Task: estimate the r2SCAN result for interstitial P in Pd (Fm-3m) (most stable site, P next to 6 Pd, P taken from P2 gas) (remark: not checked against measurements; run without spin, though r2SCAN would give the crystal moments).
Answer: solution energy (without zero-point energy) -2.23 eV and solution energy (with zero-point energy) -2.18 eV

Q: What does r2SCAN+rVV10 on rescaled r2SCAN geometries give for interstitial F in Ta2AlC (P63/mmc) (most stable site, F next to 3 Al and 2 Ta, F taken from HF with release of H2) (remark: not checked against measurements)?
A: The solution energy (without zero-point energy) is 0.35 eV and the solution energy (with zero-point energy from r2SCAN) is 0.28 eV.

Q: What does rev-vdW-DF2 on r2SCAN+rVV10 geometries give for one Ar atom in amorphous Hf2Si2O5N2 (at one cell's lowest site, centred 2.55 Å from the nearest atom of the undisturbed glass, closest contact Ar to O 2.77 Å) (remark: not checked against measurements; a learned potential made the glass)?
A: The solution energy (from the free gas, negative if bound) is 0.96 eV.

Q: What does optB86b-vdW on r2SCAN geometries give for a Ca substitutional on W (Ca$_{W}$) in tungsten mononitride (#221) (rich limits set by the pure elements or spontaneous vacancies, ignoring other compounds) (remark: not checked against measurements)?
A: The solution energy (W-rich, Ca from bulk Ca) is 2.39 eV and the solution energy (N-rich, Ca from bulk Ca) is 1.31 eV.